First-principles data

compound; symmetry; case; functional; remark; result
Ta4Mn3; I4/mmm; -; PET-OMat-S (machine-learned potential); -; V/N 14.9 Å³/atom
Pd4Mg3Al; P4/mmm; P4/mmm order with 33% unlike pairs; r2SCAN; doubtful; ΔE relative to the Im-3m configuration -4.380 meV atom⁻¹
Zn6SSe2Te3; Aem2; -; PBEsol; -; V/N 24.5 Å³/atom
ordered Zn0.375Hg0.625Se0.5Te0.5; P3m1; Cm order with 50% unlike pairs; PBEsol; without LO-TO splitting; maximum zone-center phonon frequency (no LO-TO splitting) 206 1/cm